At the r2SCAN on r2SCAN+rVV10 geometries level, an F atom (bonded to 2 Hf of the surface) of reacted NF3 (split into NO (with O from the slab, with no bond to the surface) and 3 × F (on Hf)) on bare (1̄11) surface of monoclinic HfO₂ (coverage = 0.76/nm2) (remark: other products may be lower) shows a Bader atomic charge q(F) in the electronic ground state of -0.77 e, a Bader charge of F with the core hole (hole charge included) of -0.01 e and an adsorbate's uptake of Bader electrons in response to core ionisation (overstates the charge transfer) of 0.22.
At the r2SCAN on r2SCAN+rVV10 geometries level, an F atom (in C2F3O2; bonded to C; accepting an H bond from O; one of 3 alike) of the adsorbed product of the step OH* + CF3COOH → O2CCF3* + H2O on hydroxylated α-Al₂O₃(0001) (15.3 bridging OH/nm²) (coverage = 0.73/nm2) (remark: the product may have lower forms) shows a Bader atomic charge q(F) in the electronic ground state of -0.67 e, a Bader charge of F with the core hole (hole charge included) of 0.06 e, an adsorbate's uptake of Bader electrons in response to core ionisation (overstates the charge transfer) of 0.08 and a range of initial-state F 1s core-level shifts among like atoms (max − min) of 0.25 eV.